the gas-phase oxidative addition Co(CO)2(NO) + CH3OH → CoH(CH3O)(CO)2(NO)
functional: ωB97X-D3(BJ)
remark: spin-contaminated; a species has a lower, rearranged form; the path may end in a higher isomer of the product
Hirshfeld charge on the Co in the product: 0.07 e

gas-phase oxidative addition CoCp(CO) + H2O → CoHCp(OH)(CO)
functional: ωB97X-D3(BJ)
Hirshfeld charge on the Co in the product: 0.10 e

the gas-phase oxidative addition Co(CH2CHCH2)(CO)2 + NH3 → CoH(CH2CHCH2)(NH2)(CO)2
functional: ωB97X-D3(BJ)
remark: a species has a lower, rearranged form
Hirshfeld charge on the Co in the product: 0.05 e

gas-phase oxidative addition CoCp(CO) + HI → CoHCpI(CO)
functional: ωB97X-D3(BJ)
Hirshfeld charge on the Co in the product: 0.02 e

gas-phase reaction of Co(CO)2(NO) with SiH2Cl2 giving the oxidative-addition product CoH(SiHCl2)(CO)2(NO)
functional: ωB97X-D3(BJ)
remark: spin-contaminated; the bond is only partly broken in the product
Hirshfeld charge on the Co in the product: -0.04 e

gas-phase reaction of Co(CO)2(NO) with CH4 giving the oxidative-addition product CoH(CH3)(CO)2(NO)
functional: ωB97X-D3(BJ)
remark: spin-contaminated; a species has a lower, rearranged form; the path may end in a higher isomer of the product
Hirshfeld charge on the Co in the product: 0.01 e

gas-phase reaction of CoCl2 with SiH4 giving the oxidative-addition product CoH(SiH3)Cl2
functional: ωB97X-D3(BJ)
remark: a species has a lower, rearranged form; a species is a high-lying sextet, not what would really form
Hirshfeld charge on the Co in the product: 0.30 e

gas-phase oxidative addition CoCp(CO) + CH4 → CoH(CH3)Cp(CO)
functional: ωB97X-D3(BJ)
remark: a species has a lower, rearranged form; a species is a high-lying singlet, not what would really form
Hirshfeld charge on the Co in the product: 0.05 e